Simulation summary

When a (10-10) surface slab of CrTe (thickness of about 10 Å, with substitution of the outermost Te by Se) is calculated with HSE06 hybrid DFT, the computed band gap is 0.00 eV. We ran PET-OMat-S (machine-learned potential) on neutral In on the Al site (InAl) (site 1 of 4) in InGaAl4N6 (P3m1) (36-atom host supercell, chemical potentials taken from the elemental phases) and found that its formation energy is 3.16 eV.